Computed values

Q: What does BEEF-vdW give for Bi4P4TeS3 (Pm) (remark: doubtful: it includes the strain energy of another functional's geometry)?
A: The ΔE_mix vs. Pnma BiPTe and Pnma BiPS is 21.11 meV per atom.